First-principles data

compound; case; theory; remark; mean length of the stretching bonds [Å]
a-SiO2 terminated by OH at an areal density of 4.1 nm⁻²; "band of the Hf-O stretch of OH bonded to Hf (mixed with the motion of the slab's own bonds; the higher in wavenumber of 2 such; one mode per cell) at the reacting site before the step O-H* + O-Hf(OH)3* → (O)2Hf(OH)2* + H2O (earlier: HfCl4 binds at O-H and loses Cl as HCl, then H2O replaces the grafted group's Cl with OH, releasing HCl (three times)), in-plane cell area of 1.5 nm²"; rev-vdW-DF2; one small patch, and a learned potential made the glass; 1.927